SnPtS4, sheet
functional: DFT (r2SCAN)
cell length a: 3.607 Å
b lattice parameter: 6.229 Å
mean distance to the closest neighbouring atom: 2.426 Å
thickness between the outermost atoms: 2.798 Å
mean Sn–neighbor distance (6 nearest neighbors): 2.561 Å

ZrTiCoSi2 (space group I-4m2, no. 119)
functional: DFT-PBE
cell length a: 3.802 Å
unit-cell parameter c: 10.68 Å
crystallographic density D_x: 5.467 g cm⁻³
mean distance to the closest neighbouring atom: 2.484 Å
shortest interatomic distance: 2.318 Å